According to optB88-vdW, tetragonal NaK5O2Po (space group #123) has a formation energy of -1.18 eV atom⁻¹.

At the HSE06 level, cubic ZrNiF6 (space group #225) (biaxially strained by -1.5% in the (001) plane) shows a lowest ω_opt(Γ) (< 0 if imaginary) of -70.75 cm⁻¹.

At the PET-OMat-S (machine-learned potential) level, tetragonal ordered BaW0.5Mo0.5O4 (space group #82) shows a G_Hill of 22.71 GPa, an E_Hill of 59.80 GPa, an elastic stiffness coefficient c11 of 86.09 GPa, an elastic stiffness coefficient c12 of 47.50 GPa, an elastic stiffness coefficient c13 of 37.72 GPa and an elastic stiffness coefficient c33 of 74.64 GPa.

At the PBEsol level, cubic BiSnPd4 (space group #216) shows an average volume per atom of 18.0 Å³/atom.

At the r2SCAN level, tetragonal SnLaAg (space group #139) shows an average volume per atom of 27.2 Å³/atom.

At the r2SCAN level, monoclinic ordered Hg0.75Mg0.25S0.25Se0.75 (space group #6) (remark: doubtful: the gap is so narrow that the bands may be inverted) shows a directionally averaged hole effective mass (harmonic mean) of 0.079 m_0.

According to WC, tetragonal ZnNi2Sc3 (space group #123) (biaxially strained by +1.2% in the (100) plane) has a calculated band gap of 0.00 eV.

At the r2SCAN level, orthorhombic AuCs2As (space group #63) shows an average volume per atom of 37.0 Å³/atom.

At the vdW-DF-cx level, tetragonal PdPtCo2Si2 (space group #99) ([110] axis strained uniaxially by +0.75%) shows an average volume per atom of 12.5 Å³/atom.

According to r2SCAN+rVV10, tetragonal Al4PtPd (space group #123) has an average volume per atom of 17.0 Å³/atom.

According to r2SCAN+SOC, trigonal Cu2LaCaAs2 (space group #164) (remark: doubtful: the average over energy may be far from the value at the Fermi level itself, and can even change the other way) has a near-Fermi-level density of states (DOS, window half-width ≈ 0.2 eV) of 0.310 states/eV per atom.

At the r2SCAN+D3(BJ)-ATM level, rhombohedral Ga3BP4 (space group #160) ([0001] axis strained uniaxially by +1%) (remark: doubtful) shows an ε∞ (isotropic average) of 9.609 and a long-wavelength index of refraction (isotropic average) of 3.100.